Computed values

With PBE, we obtain for Ag2AlLi (space group P4/mmm) a lowest ω_opt(Γ) (< 0 if imaginary) of 82.11 cm⁻¹. With MACE-MPA-0+D3(BJ) (machine-learned potential), we obtain for O6Sn2TiZr (space group Amm2) (remark: doubtful: it relaxed to a cell whose proportions differ from the given one's by over 8%) a lowest ω_opt(Γ) (< 0 if imaginary) of -99.67 cm⁻¹. Calculations on Al3Co (space group R-3m) with PBE yield a lowest ω_opt(Γ) (< 0 if imaginary) of 109.8 cm⁻¹. Calculations on cubic strontium titanate (space group Pm-3m) with PET-OMat-S (machine-learned potential) yield a lowest ω_opt(Γ) (< 0 if imaginary) of -130.2 cm⁻¹. Calculations on CdHgSTe (space group R3m) (-3% biaxial strain in the (0001) plane) with Stillinger-Weber (force field) yield a lowest ω_opt(Γ) (< 0 if imaginary) of 55.67 cm⁻¹. With SevenNet-l3i5 (machine-learned potential), we obtain for Hf3Mo2N5 (space group Immm) a lowest ω_opt(Γ) (< 0 if imaginary) of -59.82 cm⁻¹. When HfSiO4 (phase not stated) is measured, the electronic permittivity is 3.8. Calculations on hafnium silicate (space group I4_1md) with LDA yield a lowest ω_opt(Γ) (< 0 if imaginary) of -31.13 cm⁻¹, an orientationally averaged electronic relative permittivity ε_r,∞ of 4.354, a polarization-averaged long-wavelength refractive index of 2.087 and an optical anisotropy Δn (n_e − n_o) of 0.065. Calculations on AuCu I (+2% biaxial (001) strain at constant perpendicular cell length) with PBE yield a lowest ω_opt(Γ) (< 0 if imaginary) of 131.6 cm⁻¹.